First-principles data

| Compound | Symmetry | Method | Result |
|---|---|---|---|
| AgCrTi₂ | P4/mmm | SOGGA | elastic stiffness c33 162.8 GPa; elastic stiffness c44 39.88 GPa; ν_VRH 0.372 |
| WZr₂Si₂ | P4/mbm | PBEsol | elastic stiffness c33 262.4 GPa; elastic stiffness c44 146.2 GPa; ν_VRH 0.228; longitudinal acoustic velocity (polycrystalline average) 6.418 km/s; polycrystalline shear wave velocity 3.810 km/s; Debye temperature Θ_D from the average sound velocity 491.6 K |